Computed values

r2SCAN+SOC run on WCuAl2 (I4/mmm) finished: V/N = 14.2 Å³ per atom
MACE-MPA-0+D3(BJ) (machine-learned potential) run on wolframite-type NiMoO4 (P2/c), biaxially strained by -1% in the (001) plane (remark: not the ground state) finished: energy relative to the unstrained structure = 1.893 meV per atom, mean in-plane stress (negative in compression) = -2.841 GPa